Relaxed structures from a DFT study of the aqueous equilibrium [Zr(OH)2(H2O)6]²⁺ + C6H6O3 ⇌ [Zr(C6H5O3)(OH)(H2O)4]²⁺ + 3 H2O; ligand, in any protonation state: maltolate

They can include metastable forms and fragments. Learned potentials proposed many of the starting structures.

A dissolved species (6 C, 14 H, 8 O and 1 Zr atoms, charge +2, singlet), relaxed in B3LYP-D4 in a continuum of water:
29
pbc="F F F"
Zr 1.007 0.886 0.716
C -2.497 -0.46 -2.794
C -2.306 -0.919 -1.397
O -3.196 -1.853 -0.986
C -3.177 -2.384 0.236
C -2.252 -2.025 1.174
C -1.291 -1.052 0.807
O -0.349 -0.603 1.565
C -1.338 -0.497 -0.513
O -0.401 0.407 -0.77
H -3.508 -0.04 -2.924
H -1.753 0.306 -3.045
H -2.393 -1.307 -3.493
H -3.97 -3.118 0.384
H -2.26 -2.478 2.165
O 1.5 2.054 -1.167
O 0.212 2.419 1.568
O 2.359 -0.69 -0.214
O 3.052 1.898 1.098
O 1.912 0.016 2.587
H 1.058 1.755 -1.98
H 2.412 2.291 -1.402
H 0.129 3.276 2.001
H 2.472 -0.733 -1.178
H 3.209 -0.943 0.183
H 3.81 1.652 0.541
H 3.056 2.869 1.153
H 1.648 -0.865 2.9
H 2.855 0.138 2.786

A dissolved species (6 C, 16 H, 9 O and 1 Zr atoms, charge +2, singlet), relaxed in B3LYP-D4 in a continuum of water:
32
pbc="F F F"
Zr 1.187 -0.571 -0.722
C -2.948 -0.583 2.371
C -2.352 0.513 1.567
O -3.002 1.697 1.672
C -2.614 2.793 1.021
C -1.525 2.804 0.198
C -0.797 1.597 0.045
O 0.247 1.451 -0.691
C -1.24 0.43 0.756
O -0.518 -0.664 0.564
H -2.375 -1.508 2.232
H -3.993 -0.756 2.068
H -2.948 -0.317 3.441
H -3.257 3.65 1.226
H -1.232 3.716 -0.322
O 2.382 0.932 -2.01
O 0.109 -2.579 -1.188
O 1.769 -1.955 1.042
O 2.685 -1.709 -1.457
O 0.013 -0.427 -2.658
O 2.378 0.58 0.825
H 3.352 0.909 -1.956
H 3.276 -1.439 -2.173
H 1.024 -2.228 1.605
H 0.698 -3.349 -1.249
H -0.015 -1.209 -3.233
H 2.694 1.473 0.612
H 2.239 -2.767 0.788
H 3.098 0.119 1.286
H 2.118 1.859 -1.879
H 0.135 0.348 -3.231
H -0.587 -2.812 -0.551

A dissolved species (6 C, 18 H, 10 O and 1 Zr atoms, charge +2, singlet), relaxed in B3LYP-D4 in a continuum of water:
35
pbc="F F F"
Zr -0.826 0.924 -0.993
C 2.81 -1.73 0.168
C 1.865 -1.637 1.313
O 2.235 -2.341 2.402
C 1.492 -2.353 3.513
C 0.33 -1.658 3.604
C -0.137 -0.88 2.494
O -1.223 -0.214 2.546
C 0.698 -0.896 1.305
O 0.371 -0.213 0.217
H 2.291 -2.098 -0.731
H 3.638 -2.409 0.408
H 3.224 -0.736 -0.071
H 1.927 -2.97 4.3
H -0.253 -1.689 4.525
O -1.072 1.938 1.044
O 0.569 2.704 -0.872
O -1.418 -0.816 -2.322
O -2.412 -0.387 0.127
O -2.524 1.954 -1.321
O 1.058 0.305 -2.274
O -0.78 1.914 -3.163
H -1.832 2.534 1.142
H -1.144 1.244 1.761
H 0.401 3.357 -0.173
H 0.767 3.195 -1.687
H -2.325 -0.841 -2.67
H -0.824 -0.994 -3.071
H -2.148 -0.441 1.082
H -2.443 -1.307 -0.184
H -3.232 1.969 -0.661
H 1.484 0.946 -2.866
H 1.755 -0.036 -1.691
H -1.654 2.328 -3.266
H -0.668 1.332 -3.933

A dissolved species (6 C, 12 H, 7 O and 1 Zr atoms, charge +2, singlet), relaxed in B3LYP-D4 in a continuum of water:
26
pbc="F F F"
Zr 0.772 -1.614 0.422
C 1.144 3.414 -0.337
C -0.026 2.514 -0.474
O -1.171 3.132 -0.844
C -2.323 2.483 -1.017
C -2.44 1.135 -0.828
C -1.28 0.425 -0.436
O -1.205 -0.841 -0.207
C -0.054 1.155 -0.269
O 0.993 0.403 0.082
H 1.343 3.928 -1.292
H 0.943 4.186 0.424
H 2.031 2.84 -0.043
H -3.134 3.147 -1.317
H -3.397 0.635 -0.976
O 2.648 -2.023 0.285
O 0.531 -2.585 -1.55
O -0.292 -3.451 1.159
O 0.586 -1.192 2.583
H 3.511 -1.984 -0.148
H -0.331 -2.704 -1.984
H 1.13 -3.278 -1.876
H -0.624 -4.104 0.519
H -0.922 -3.428 1.9
H 0.857 -0.332 2.948
H 0.71 -1.862 3.278

A dissolved species with 12 outer waters (6 C, 38 H, 20 O and 1 Zr atoms, charge +2, singlet), relaxed in B3LYP-D4 in a continuum of water:
65
pbc="F F F"
Zr -0.382 -0.269 0.49
C -4.004 -1.64 -2.973
C -3.77 -2.118 -1.586
O -4.68 -3.015 -1.142
C -4.632 -3.555 0.075
C -3.658 -3.23 0.975
C -2.678 -2.289 0.576
O -1.712 -1.865 1.314
C -2.737 -1.748 -0.749
O -1.764 -0.901 -1.058
H -5.08 -1.632 -3.194
H -3.596 -0.629 -3.1
H -3.507 -2.304 -3.701
H -5.446 -4.257 0.253
H -3.647 -3.68 1.968
O 0.19 0.849 -1.422
O -1.48 1.168 1.174
O 1.162 -1.702 -0.25
O 1.342 1.08 1.02
O 0.431 -0.951 2.441
H -0.118 0.448 -2.273
H 1.15 1.052 -1.581
H -1.531 2.066 1.585
H 1.381 -1.789 -1.222
H 1.999 -1.884 0.257
H 2.272 0.87 0.744
H 1.232 2.065 0.936
H 0.172 -1.814 2.854
H 1.342 -0.727 2.771
O 3.464 -2.006 1.079
H 3.358 -1.667 2.001
H 3.954 -2.84 1.14
O -2.804 4.547 -0.166
H -3.589 4.015 -0.367
H -2.084 4.161 -0.717
O -0.563 3.555 -1.453
H -0.415 2.584 -1.513
H -0.315 3.911 -2.32
O 3.886 0.59 0.212
H 3.659 0.791 -0.722
H 3.909 -0.386 0.308
O 4.282 1.645 2.744
H 4.214 1.444 1.785
H 3.75 2.446 2.872
O -0.576 -3.251 3.429
H -1.218 -3.053 2.717
H -0.118 -4.055 3.138
O 2.745 1.378 -2.165
H 2.916 0.924 -3.006
H 2.894 2.319 -2.351
O 0.964 3.731 0.807
H 0.516 3.826 -0.068
H 1.737 4.315 0.784
O 2.928 -0.63 3.374
H 3.413 0.229 3.26
H 3.07 -0.909 4.291
O -0.649 -0.66 -3.493
H -1.196 -0.397 -4.247
H -1.264 -0.907 -2.762
O -1.512 3.706 2.158
H -0.59 3.867 1.866
H -2.055 4.078 1.424
O 1.688 -1.962 -2.853
H 0.906 -1.518 -3.253
H 2.448 -1.421 -3.118

A dissolved species with 12 outer waters (6 C, 38 H, 20 O and 1 Zr atoms, charge +2, singlet), relaxed in B3LYP-D4 in a continuum of water:
65
pbc="F F F"
Zr -0.801 0.579 0.322
C -3.628 -1.974 -3.114
C -3.56 -2.132 -1.639
O -4.332 -3.121 -1.13
C -4.376 -3.403 0.173
C -3.644 -2.714 1.096
C -2.811 -1.667 0.627
O -2.052 -0.926 1.352
C -2.782 -1.39 -0.778
O -1.974 -0.405 -1.137
H -4.584 -2.354 -3.498
H -3.518 -0.914 -3.384
H -2.809 -2.531 -3.601
H -5.053 -4.228 0.396
H -3.703 -2.97 2.154
O -0.415 1.528 -1.664
O -2.078 1.995 0.978
O 0.787 -0.928 -0.284
O 0.808 2.1 0.614
O 0.099 0.116 2.28
H -0.596 1.016 -2.499
H 0.417 2.037 -1.825
H -3.039 1.869 0.982
H 0.982 -1.038 -1.267
H 1.679 -0.795 0.14
H 1.353 2.469 -0.124
H 1.014 2.597 1.452
H -0.012 -0.802 2.663
H 1.018 0.414 2.53
O 1.509 -1.131 -2.803
H 0.833 -0.639 -3.321
H 2.27 -0.521 -2.691
O -0.014 -3.429 0.71
H 0.273 -2.591 0.283
H 0.687 -4.067 0.509
O 1.266 3.354 2.927
H 0.305 3.369 3.189
H 1.548 4.279 2.863
O -1.377 3.13 3.374
H -1.875 3.956 3.47
H -1.67 2.749 2.506
O -0.258 1.838 -6.147
H -0.496 2.759 -5.956
H 0.671 1.88 -6.424
O 3.228 -0.413 0.708
H 3.774 -1.17 0.97
H 3.086 0.116 1.532
O -0.057 -2.367 3.231
H -0.011 -2.864 2.375
H 0.764 -2.586 3.697
O 2.547 0.908 2.993
H 2.308 1.851 3.121
H 2.779 0.538 3.88
O -0.606 0.219 -3.984
H -0.494 0.801 -4.778
H -1.382 -0.335 -4.158
O 3.57 0.546 -1.865
H 3.575 0.232 -0.93
H 4.498 0.569 -2.146
O 3.161 -0.187 5.427
H 3.804 -0.91 5.352
H 2.383 -0.597 5.838
O 1.992 2.715 -1.691
H 2.684 2.019 -1.841
H 2.333 3.553 -2.034

A dissolved species with 12 outer waters (6 C, 40 H, 21 O and 1 Zr atoms, charge +2, singlet), relaxed in B3LYP-D4 in a continuum of water:
68
pbc="F F F"
Zr 0.123 -0.067 0.64
C -3.915 -0.256 3.89
C -3.386 0.88 3.092
O -4.042 2.05 3.285
C -3.711 3.176 2.652
C -2.674 3.236 1.768
C -1.938 2.047 1.527
O -0.929 1.949 0.742
C -2.336 0.843 2.199
O -1.628 -0.237 1.898
H -3.121 -0.992 4.075
H -4.733 -0.763 3.351
H -4.31 0.107 4.85
H -4.351 4.014 2.931
H -2.421 4.172 1.271
O 1.447 1.571 -0.226
O -0.842 -1.98 -0.091
O 0.53 -1.695 2.316
O 1.866 -1.043 0.018
O -0.647 0.213 -1.4
O 1.161 0.893 2.374
H 2.174 1.299 -0.831
H 1.785 -1.976 -0.254
H -0.241 -2.23 2.563
H -0.238 -2.626 -0.546
H -1.092 -0.499 -1.931
H 1.917 1.498 2.151
H 1.223 -2.326 2.064
H 1.535 0.308 3.083
H 1.038 2.392 -0.602
H -0.417 0.939 -2.042
H -1.44 -2.474 0.525
O 1.028 -3.401 -1.356
H 0.994 -3.098 -2.297
H 1.053 -4.369 -1.38
O 0.759 -2.318 -3.863
H 0.93 -2.848 -4.656
H 1.221 -1.451 -4.006
O 3.269 0.275 -1.771
H 2.858 -0.377 -1.132
H 4.223 0.271 -1.605
O 2.737 -0.463 4.128
H 2.434 -1.325 4.448
H 3.294 -0.663 3.339
O 3.974 -0.615 1.672
H 4.749 -1.112 1.373
H 3.234 -0.841 1.046
O 0.042 3.656 -1.243
H -0.603 3.276 -0.612
H -0.114 3.174 -2.084
O 1.906 0.152 -4.087
H 2.517 0.204 -3.307
H 2.458 0.308 -4.868
O -1.727 -1.462 -3.191
H -2.326 -2.185 -2.951
H -0.89 -1.888 -3.509
O -2.249 0.768 -4.749
H -3.121 1.139 -4.543
H -2.196 -0.069 -4.232
O -2.67 -2.77 1.704
H -2.433 -3.331 2.458
H -2.46 -1.851 1.988
O -0.131 1.91 -3.407
H 0.633 1.385 -3.743
H -0.905 1.617 -3.947
O 3.568 2.1 2.023
H 3.895 1.192 1.825
H 3.661 2.587 1.191

A dissolved species with 12 outer waters (6 C, 40 H, 21 O and 1 Zr atoms, charge +2, singlet), relaxed in B3LYP-D4 in a continuum of water:
68
pbc="F F F"
Zr 0.255 -0.029 -0.238
C -3.137 -0.478 3.62
C -2.907 0.655 2.69
O -3.686 1.739 2.922
C -3.617 2.849 2.187
C -2.746 2.978 1.144
C -1.896 1.882 0.852
O -1.016 1.85 -0.084
C -2.001 0.694 1.649
O -1.195 -0.29 1.306
H -2.371 -1.248 3.47
H -4.129 -0.928 3.443
H -3.107 -0.129 4.664
H -4.319 3.614 2.52
H -2.71 3.901 0.564
O 1.225 1.619 -1.551
O -0.759 -2.047 -0.722
O 1.127 -1.485 1.313
O 1.864 -0.961 -1.206
O -0.97 0.038 -2.151
O 1.399 1.178 1.215
H 2.205 1.747 -1.448
H 2.009 -0.678 -2.122
H 0.446 -2.1 1.702
H -0.261 -2.896 -0.619
H -1.141 -0.86 -2.476
H 1.642 2.128 1.02
H 1.84 -2.073 0.988
H 2.172 0.784 1.712
H 0.853 2.532 -1.446
H -0.716 0.603 -2.927
H -1.604 -2.199 -0.223
O -0.803 4.32 -3.767
H -0.303 4.915 -4.346
H -0.517 3.413 -4.019
O -0.602 -3.391 2.189
H -1.484 -3.123 1.849
H -0.27 -3.989 1.487
O 2.233 3.672 0.663
H 2.932 3.336 0.062
H 1.55 4.02 0.054
O -2.938 -2.686 0.754
H -3.529 -1.973 1.039
H -3.521 -3.419 0.435
O 4.309 -0.245 -0.183
H 4.981 -0.858 -0.517
H 3.441 -0.557 -0.55
O 2.776 -3.231 -0.181
H 3.73 -3.376 -0.259
H 2.55 -2.458 -0.765
O 3.83 2.231 -1.136
H 4.377 2.51 -1.886
H 4.204 1.371 -0.819
O -4.523 -4.741 -0.117
H -4.548 -4.821 -1.084
H -4.211 -5.607 0.19
O 0.408 -4.468 -0.216
H 0.276 -5.221 -0.81
H 1.368 -4.24 -0.256
O 0.103 4.09 -1.177
H -0.223 4.292 -2.088
H -0.575 3.508 -0.775
O 0.026 1.671 -4.054
H 0.789 1.685 -3.439
H 0.352 1.285 -4.881
O 3.608 0.268 2.395
H 3.456 -0.545 2.9
H 4.001 -0.027 1.538
